First-principles data

According to r2SCAN ΔSCF on r2SCAN+rVV10 geometries, a surface Hf atom (bonded to 6 O, and to Cl of the adsorbate; 1.9 Å below the adsorbate-free surface's top heavy atom; one of 2 alike) beside the adsorbed product of the step O-MoCl4* + H2O → O-MoCl3(OH)* + HCl (earlier: MoCl5 binds at O-H and loses Cl as HCl) on hydroxylated monoclinic HfO₂(-111) surface (2.3 terminal OH/nm², 2.3 bridging OH/nm²) (adsorbate coverage of 0.76 per nm²) (remark: its lab check passed, but had no case like this; its calibration, in a metal, may not carry over; the product may have lower forms; less sure for a transition metal in a compound) has a Hf 4f7/2 binding energy (referenced to the vacuum level of the adsorbate-free surface, calibrated to one measured line) of 21.43 eV.